tetragonal LaNb2Al4(100) surface in I4/mmm, d_slab = 7.0 Å by r2SCAN+SOC => surface formation energy 1.6 J/m²
cubic BaSi2 (barium disilicide) in P4332, neutral N in an interstitial position (N_i), Si-rich case, periodic cell with 24 atoms by r²SCAN (remark: doubtful) => ΔEf -0.8 eV
CsO3 in P21/c, (001) surface, 7.7 Å film by SOGGA (remark: doubtful: it includes the strain energy of another functional's geometry) => surface formation energy 0.1 J/m²
monoclinic AgAuS2 in C2/m, neutral Au vacancy defect (Vac_Au), 36-atom cell, μi = μi(pure element) by HSE06 (remark: doubtful: it includes the strain energy of another functional's geometry) => ΔEf 3.0 eV
orthorhombic YWC2 in Pnma by HSE06 => density of states within about 0.4 eV of the Fermi energy 0.252 states/eV per atom
monoclinic InGa2AlS6(001) surface in C2/c, d_slab = 6.2 Å by r2SCAN+SOC => computed lowest direct bandgap 2.509 eV
tetragonal Ag2HgI4 (silver tetraiodomercurate) in P-42m, Au replacing Hg (Au_Hg), sublattice concentration 1/4 by LDA => ΔE_sub 1.7 eV
cubic Ba2SrCa(110) surface in F-43m, d_slab = 16.6 Å by HSE06 => vacuum work function 2.5 eV
Ba2Ir2BGe2 in C2/m, (010) surface, 4.3 Å film by r²SCAN => mean nearest-neighbor separation 2.366 Å, film thickness t from the outermost nuclear positions 2.653 Å, shortest interatomic distance 1.928 Å
tetragonal RhCo2(100) surface in P4/nmm, d_slab = 10.3 Å by LDA (remark: doubtful: it includes the strain energy of another functional's geometry) => surface formation energy 3.1 J/m²
monoclinic Hf2Zr4Nb2CN7 in C2/m, close dopant pair by HISS (remark: doubtful: it includes the strain energy of another functional's geometry) => energy change ΔE on forming the pair from isolated defects 0.105 eV
orthorhombic Zr2Co2Al in Immm, neutral Zr vacancy defect (Vac_Zr), 30-atom cell, μi = μi(pure element) by BEEF-vdW (remark: doubtful: it includes the strain energy of another functional's geometry) => ΔEf 3.2 eV
rhombohedral RhPt3Sb8 in R-3, neutral Pt vacancy defect (Vac_Pt), 24-atom simulation cell by r²SCAN => mean outward NN displacement Δr around the defect -0.028 Å, largest host-atom relaxation distance 0.132 Å
trigonal Ge4Si5C3 in P3m1, Sb replacing Ge (Sb_Ge) (site 1 of 4), sublattice concentration 1/12 by PET-MAD-S 1.6 (machine-learned potential) => ΔE_sub 1.0 eV
InAl2As3 in Cc, (010) surface, 12.3 Å film by r²SCAN => electron affinity (EA) 4.0 eV
rhombohedral BaLa2Co in R3m by HSE06 => density of states within about 0.2 eV of the Fermi energy 0.807 states/eV per atom, Fermi-surface average of vF 3.691 10⁵ m/s